Computed values

P substituting for Al at the Σ5 (310)[001] symmetric tilt grain boundary in L12 Al3Sc, substituting on the most compressed Al site, one solute atom per 1.06 nm² by r2SCAN (remark: not checked against measurements) → segregation energy from a substitutional site in bulk Al3Sc (negative if bound) -0.97 eV